crystal & case & functional & remark & result \\
\hline
amorphous InGaZnO4 of low density (5.24 g/cm³) & O atom (neighbours Zn at 1.88 Å (which has 4 O), Zn at 2.01 Å (4 O), Zn at 2.09 Å (4 O), In at 2.20 Å (5 O)), defect-free, quenched sample 3, 1 eV broadening, energy scale calibrated to ZnO's measured peak & r2SCAN with half a core hole & such values missed their lab check; a learned potential made the glass & O K-edge absorption onset at a cross section of 0.25 Mb 531.67 eV; center of gravity of the O K-edge absorption from 528 to 548 eV 538.66 eV; location of the 1st of 2 maxima in the O K-edge absorption cross-section 536.3 eV; O K-edge photoabsorption peak location (no. 2 of 2) 540.4 eV \\
atomic N adsorbed on α-cristobalite SiO2(101) with 4.9 Si-CH3 per nm² & coverage 0.61 per nm², reacted: CH3N (with CH3 from the surface, on Si) & ωB97M-V//r2SCAN+rVV10 & not checked against measurements; other products may be lower & reactive adsorption energy E_ads vs. gas-phase adsorbate (more negative = stronger binding) -3.64 eV \\